Task: estimate the r2SCAN meta-GGA result for LaAgPb (space group P63mc).
Answer: E_f -0.62 eV atom⁻¹

Q: What does r2SCAN+rVV10 give for hexagonal AlC3NaSi2 (space group P6_3/mmc, hexagonal)?
A: The E_f is -0.08 eV atom⁻¹.